Simulation summary

PtWSe4 (space group P2/m) was studied in rev-vdW-DF2, where its formation energy per atom equals -0.20 eV per atom.

Within DFT (PBEsol), HfZr3Si4 (space group Pmmm) is found to have a formation energy per atom of -0.62 eV per atom.

Within PBE+U, Sr3FeCoO6 (space group R-3c) is found to have a formation energy per atom of -2.46 eV per atom.

In experiments on Mg2Cu (Fddd), the formation enthalpy is -28.8 kJ/mol, or -0.0995 eV/atom (298 K). Within SevenNet-l3i5 (machine-learned potential), Mg2Cu (space group P6_222) is found to have a formation energy per atom of -0.11 eV per atom.